First-principles data

| crystal | symmetry | case | functional | result |
|---|---|---|---|---|
| trigonal hafnium tungstate | #164 | W-site Mo (MoW), 1/6 substitution | r2SCAN+D3(BJ)-ATM | substitution energy 0.69 eV |
| Ta3S4 | P63/m | (0001) surface, 8.3 Å film | DFT-PBEsol | E_vac − E_F 4.20 eV |
| Hf2V3Fe | P63/mmc | (10-10) surface, 13.3 Å film | BEEF-vdW | electronic density of states near the Fermi level (within about 0.2 eV) 1.058 states/eV per atom |
| Ca3Cu3AsPSb | P-62c | - | PET-OMAD-S (machine-learned potential) | polycrystalline shear wave velocity 3.005 km/s; θ_D from the mean sound velocity 373.7 K |
| tetragonal ScTiCu4GaAl | #123 | Cu-site Zn (ZnCu), 1/16 substitution | DFT (r2SCAN) | electronic density of states near the Fermi level (within about 0.4 eV) 0.296 states/eV per atom |
| hexagonal IrB3 (11-20) | #194 | 4.4 Å slab | DFT-PBEsol | E_vac − E_F 5.33 eV |
| Sr2Sb | I4/mmm | Ga substituting for Sb, 1 in 10 | SCAN | net μ_spin per cell 2 Bohr magnetons; highest spin moment of any atom 0.191 Bohr magnetons |
| MgZr2Sn | I4/mmm | (100) surface, 4.3 Å film | WC | E_vac − E_F 3.16 eV |